DFT results

BaAl2Ge2 in I4/mmm, (001) surface, another cut by PBE → surface energy per unit area 0.77 J/m2
fcc chromium(II) hydride by PBE → formation energy per atom 0.04 eV per atom